DFT results

formula, space group, method, result
Se2Te, C2, r2SCAN, hole effective mass in the heaviest direction 0.69 m₀; minimum direct VB1–VB2 splitting near the VBM 1.57 eV; minimum interband spacing to the next-higher band over near-edge electron states 1.46 eV
NaScTe3Zn, Cmcm, r²SCAN+rVV10, hole effective mass in the heaviest direction 4.61 m₀; vertical energy spacing from the valence band edge to the next band below 0.02 eV; minimum interband spacing to the next-higher band over near-edge electron states 0.02 eV; smallest separation ΔE_min to the next band for near-edge hole states 0.00 eV
Ga2GeSe2, P3m1, r²SCAN+rVV10, hole effective mass in the heaviest direction 45.58 m₀; DOS effective mass md* for holes 1.14 m₀; vertical energy spacing from the valence band edge to the next band below 0.00 eV; smallest separation ΔE_min to the next band for near-edge hole states 0.00 eV
Pb2HgBr6, R-3, r2SCAN, "hole effective mass in the heaviest direction 2.48 m₀; vertical energy spacing from the valence band edge to the next band below 0.24 eV; minimum interband spacing to the next-higher band over near-edge electron states 0.86 eV; smallest separation ΔE_min to the next band for near-edge hole states 0.04 eV; direction-averaged effective mass of electrons or holes, whichever is heavier (r2SCAN) 3.50 m₀; heavier-to-lighter carrier mean effective mass ratio (r2SCAN) 1.52"
tetragonal BiIO, -, r²SCAN+rVV10, hole effective mass in the heaviest direction 8.50 m₀; vertical energy spacing from the valence band edge to the next band below 0.17 eV; minimum interband spacing to the next-higher band over near-edge electron states 0.63 eV; smallest separation ΔE_min to the next band for near-edge hole states 0.00 eV; average in-plane mh* 0.51 m₀
GeNaP, P6_3mc, r2SCAN, hole effective mass in the heaviest direction 4.06 m₀; vertical energy spacing from the valence band edge to the next band below 1.15 eV; p-type Nv*K* 17.4
BaGeN2, Cmce, r2SCAN, hole effective mass in the heaviest direction 19.99 m₀; vertical energy spacing from the valence band edge to the next band below 0.24 eV; min[E_CB2(k) − E_CB1(k)] for k near the CBM 0.49 eV; smallest separation ΔE_min to the next band for near-edge hole states 0.09 eV; magnitude of the exchange splitting of the conduction band edge 0.00 eV; abs(Ev↑ − Ev↓) 0.00 eV
InGaS3, R3m, r²SCAN+rVV10, hole effective mass in the heaviest direction 18.75 m₀; vertical energy spacing from the valence band edge to the next band below 0.21 eV; minimum interband spacing to the next-higher band over near-edge electron states 2.11 eV; smallest separation ΔE_min to the next band for near-edge hole states 0.00 eV; magnitude of the exchange splitting of the conduction band edge 0.00 eV; abs(Ev↑ − Ev↓) 0.00 eV
Ca3MgSi2, P21/m, r2SCAN, hole effective mass in the heaviest direction 1.02 m₀; DOS effective mass md* for holes 0.61 m₀; vertical energy spacing from the valence band edge to the next band below 0.31 eV; smallest separation ΔE_min to the next band for near-edge hole states 0.12 eV; contrast between electron and hole directions 44.2; average effective mass of the heavier carrier 0.45 m₀
AcAsO4, I41/a, r2SCAN, hole effective mass in the heaviest direction 8.09 m₀; vertical energy spacing from the valence band edge to the next band below 0.21 eV; minimum interband spacing to the next-higher band over near-edge electron states 1.69 eV; smallest separation ΔE_min to the next band for near-edge hole states 0.00 eV
Te2Cl, Pnma, r²SCAN+rVV10, hole effective mass in the heaviest direction 29.72 m₀; vertical energy spacing from the valence band edge to the next band below 0.02 eV; minimum interband spacing to the next-higher band over near-edge electron states 0.00 eV; smallest separation ΔE_min to the next band for near-edge hole states 0.00 eV; magnitude of the exchange splitting of the conduction band edge 0.00 eV; abs(Ev↑ − Ev↓) 0.00 eV
ClI4InSn2, I4/mcm, r2SCAN, hole effective mass in the heaviest direction 1.39 m₀; DOS effective mass md* for holes 2.13 m₀; vertical energy spacing from the valence band edge to the next band below 0.40 eV; smallest separation ΔE_min to the next band for near-edge hole states 0.04 eV; ratio of the larger to the smaller of the average electron and hole effective masses 1.82; average effective mass of the heavier carrier 1.13 m₀
HLiO, P4/nmm, r2SCAN, hole effective mass in the heaviest direction 4.33 m₀; vertical energy spacing from the valence band edge to the next band below 0.00 eV; minimum interband spacing to the next-higher band over near-edge electron states 2.42 eV; smallest separation ΔE_min to the next band for near-edge hole states 0.00 eV; r2SCAN hole effective mass averaged in the layer plane 3.20 m₀
INTh, P4/nmm, r²SCAN+rVV10, hole effective mass in the heaviest direction 5.90 m₀; vertical energy spacing from the valence band edge to the next band below 0.00 eV; minimum interband spacing to the next-higher band over near-edge electron states 0.55 eV; smallest separation ΔE_min to the next band for near-edge hole states 0.00 eV; magnitude of the exchange splitting of the conduction band edge 0.00 eV; abs(Ev↑ − Ev↓) 0.00 eV
BaCN2, R-3m, r2SCAN, hole effective mass in the heaviest direction 1.953 m₀; vertical energy spacing from the valence band edge to the next band below 0.00 eV
Cu3VSe2S2, Cmm2, r2SCAN, hole effective mass in the heaviest direction 0.851 m₀; vertical energy spacing from the valence band edge to the next band below 0.03 eV; Nv*K* (electrons) 2.2